crystal; case; method; Wiberg bond index (WBI) for the Si-N bond to the departing group; IAO atomic charge at the Si centre [e]; IAO partial charge of the leaving nitrogen atom [e]
second intermediate in the aqueous cleavage of the Si-N bond of Si(OH)2F-NHSiH3 (a cluster model of silicon nitride) by HF2⁻ with NH4⁺; "3 further explicit waters, etchant at 1 mol/L, its parts already together, associative path; at this point: adduct"; ωB97M-V/SMD//B3LYP-D4; 0.43; 1.95; -0.96
third transition state in the aqueous cleavage of the Si-N bond of Si(NH2)(OH)2-NH2 (a cluster model of silicon nitride) by HO2⁻ (keeping its O-O bond); "3 further explicit waters, etchant at 1 mol/L, associative path; at this point: Si-N breaks"; ωB97M-V/SMD//B3LYP-D4; 0.15; 1.80; -0.82
sixth transition state in the aqueous cleavage of the Si-N bond of SiF2-NH in the ring SiF2NH(SiH2NH) (a cluster model of silicon nitride) by water (helped by H3PO4); "3 further explicit waters, etchant at 1 mol/L, associative path; at this point: Si-N breaks"; ωB97M-V/SMD//B3LYP-D4; 0.20; 1.95; -1.00
the fourth transition state in the aqueous cleavage of the Si-N bond of Si(OSiH3)(NH2)2-NHSiH3 (a cluster model of silicon oxynitride) by HF2⁻ with NH4⁺; "3 further explicit waters, etchant at 1 mol/L, its parts already together, associative path; at this point: 2 H transfers"; ωB97M-V/SMD//B3LYP-D4; 0.45; 1.84; -0.94